Computed values

Y8Cu5AuZn2 (No. 139); HISS (remark: doubtful: it includes the strain energy of another functional's geometry); mixing energy relative to Y4Au3Zn and Y4Cu3Zn in the P4/mmm structure: -1.912 meV/atom
Y8CuAu5Zn2 (I4/mmm); HISS (remark: doubtful: it includes the strain energy of another functional's geometry); mixing energy relative to Y4Au3Zn and Y4Cu3Zn in the P4/mmm structure: -6.272 meV/atom